According to LDA (VWN), SnFe₃Ge₂ (tin iron germanide) (P6/mmm) has a net magnetic moment μ of 0.62 μ_B/atom.
At the AM05 level, Mg₃AuCu₂ intermetallic (P-3m1) shows a ΔEf of -0.22 eV per atom.
At the r²SCAN level, Sr₃SSe₂ (P-3m1) (at 0.5 gigapascals) shows a lowest zone-center optical phonon frequency (negative if imaginary) of 81.29 cm⁻¹, a relative permittivity εr (electronic contribution, averaged over directions) of 4.578, a directionally averaged long-wavelength refractive index of 2.140 and a double refraction (ne − no) of -0.003.
At the PBEsol level, InAlN₂ (indium aluminum nitride) (P3m1) (uniaxial strain ε = +1.5% along [0001]) shows a hole eff. mass (directional harmonic avg.) of 0.368 mₑ, an E_strained − E_unstrained of 2.520 meV per atom and a uniaxial stress σ (positive in tension) of 4.303 GPa.
At the SevenNet-0 (machine-learned potential) level, Rb3OI (Pm-3m) shows a G_VRH of 7.89 GPa, a Young's modulus (Voigt–Reuss–Hill average) of 19.70 GPa, an elastic stiffness c11 of 28.33 GPa, an elastic stiffness c12 of 5.43 GPa, an elastic stiffness c44 of 6.12 GPa and a Poisson's ratio (Hill) of 0.249.
According to OFR2, SrCa₂Si (strontium calcium silicide) (P4/mmm) (in the unit cell of SrCa₂Ga) has a density of states N(E) averaged over approximately EF ± 0.2 eV of 0.856 states/eV per atom and a mean carrier speed at the Fermi energy of 3.784 10⁵ m/s.
According to vdW-DF3-opt1, SrSeS (Cmcm) has a hole eff. mass (directional harmonic avg.) of 0.530 mₑ.
At the r²SCAN-L level, Sc₄PdNi₂Cu intermetallic (R-3m) shows a density of states N(E) averaged over approximately EF ± 0.2 eV of 0.663 states/eV per atom.
At the PET-OMAD-S (machine-learned potential) level, SnSi₆C (Cm) shows a ΔEf of 0.18 eV per atom.
At the r²SCAN+rVV10 level, SnHgSe₂ (tin mercury selenide) (P6₃mc) (remark: doubtful: the gap is so narrow that the bands may be inverted) shows a hole eff. mass (directional harmonic avg.) of 0.853 mₑ.
At the LDA level, AgCu2SbTe4 (I-42m) shows a lowest zone-center optical phonon frequency (negative if imaginary) of 42.31 cm⁻¹.
At the DD-r²SCANH level, Al₄P₃As (I-42m) (uniaxial strain ε = -1.2% along [001]) shows a calculated bandgap of 2.26 eV.
At the r²SCAN level, SiO₂ (C2) (uniaxial ε_[100] = +1.5%, ε⊥ = 0) shows a lowest zone-center optical phonon frequency (negative if imaginary) of 61.12 cm⁻¹, a relative permittivity εr (electronic contribution, averaged over directions) of 1.968 and a directionally averaged long-wavelength refractive index of 1.403. Experiment gives unstrained SiO2 (amorphous, fused silica) a refractive index of 1.484 (at 313.2 nm). Experiment gives unstrained SiO2 (phase not stated) an electronic permittivity of 2.3 (from n squared).
According to r²SCAN, AlBNP (Pmc2₁) has an atomic volume of 11.6 Å^3/atom.
At the r²SCAN level, FeCo2Al4 (I4/mmm) (remark: doubtful) shows a net magnetic moment μ of 0.03 μ_B/atom.
At the r²SCAN level, HgCu₂GeSe₃Te (Cm) shows an atomic volume of 24.5 Å^3/atom.
At the RS-DDH level, ilmenite SnCdO₃ shows a calculated minimum vertical band gap of 3.412 eV. As measured, it has a band gap of 3.07 eV (ilmenite).
At the PBEsol level, Sc2AlGa (Fm-3m) shows a density of states N(E) averaged over approximately EF ± 0.2 eV of 0.407 states/eV per atom and a mean carrier speed at the Fermi energy of 3.115 10⁵ m/s.
At the r²SCAN level, MgHgTe₂ (magnesium mercury telluride) (Pmn2₁) (remark: without LO-TO splitting) shows a maximum zone-center phonon frequency (no LO-TO splitting) of 255 cm⁻¹.
According to r²SCAN+rVV10, Mg₂Hg₂Zn₃Te₇ (magnesium mercury zinc telluride) (R3m) has a hole eff. mass (directional harmonic avg.) of 0.219 mₑ.
At the Stillinger-Weber (force field) level, Cd3ZnTe4 (P-43m) shows an atomic volume of 32.5 Å^3/atom.
At the PET-OMat-S (machine-learned potential) level, YPt2Cu (P4/mmm) shows a G_VRH of 54.83 GPa, a Young's modulus (Voigt–Reuss–Hill average) of 146.2 GPa, an elastic stiffness c11 of 199.2 GPa, an elastic stiffness c12 of 114.1 GPa, an elastic stiffness c13 of 115.4 GPa and an elastic stiffness c33 of 226.4 GPa.
At the SevenNet-0 (machine-learned potential) level, Bi₃Ga₃Cd₃SeS₂ (Cm) shows a G_VRH of 9.05 GPa, a Young's modulus (Voigt–Reuss–Hill average) of 24.82 GPa, a Poisson's ratio (Hill) of 0.371, a vL (polycrystal) of 2.727 km s⁻¹, a S-wave velocity of the polycrystalline material of 1.235 km s⁻¹ and a Debye characteristic temperature from elastic data of 132.4 K.
At the PET-OMat-S (machine-learned potential) level, Ta₂TiC₃ (tantalum titanium carbide) (P4/nmm) shows a ΔEf of -0.75 eV per atom.
At the PET-OMAD-S (machine-learned potential) level, PbSiS4 (I-4) shows an atomic volume of 26.2 Å^3/atom.
At the HSE06 level, PbGe₃Se₂Te₂ (Cm) shows a calculated minimum vertical band gap of 1.045 eV.
At the LDA level, ScHfN (scandium hafnium nitride) (P-6m2) shows a density of states N(E) averaged over approximately EF ± 0.2 eV of 0.368 states/eV per atom.
According to PBEsol, Mo₃In intermetallic (Pm-3n) has a density of states N(E) averaged over approximately EF ± 0.2 eV of 0.526 states/eV per atom, a G_VRH of 101.4 GPa, a Young's modulus (Voigt–Reuss–Hill average) of 265.0 GPa, an elastic stiffness c11 of 413.6 GPa, an elastic stiffness c12 of 135.4 GPa and an elastic stiffness c44 of 81.96 GPa.
According to optB86b-vdW+SOC, LuCo₄Au intermetallic (F-43m) has a maximum site-projected spin moment of 1.473 μ_B and a maximum on-site orbital magnetic moment (absolute value) of 0.101 μ_B.
At the r²SCAN level, Ca₄N₂ClI (R-3m) shows a lattice constant a of 3.731 Å, a lattice parameter c of 41.48 Å, a mass density of 3.494 g/cm³ and a ⟨dNN⟩ of 2.631 Å.
According to r²SCAN+D3(BJ), VSe₂ (vanadium selenide) (R-3m) (in the unit cell of TaSe₂) (remark: without LO-TO splitting) has a maximum zone-center phonon frequency (no LO-TO splitting) of 299 cm⁻¹.
According to r²SCAN, AgCuGa₂O₄ (silver copper gallium oxide) (P-6m2) (at 3 gigapascals) has a lowest zone-center optical phonon frequency (negative if imaginary) of 41.63 cm⁻¹.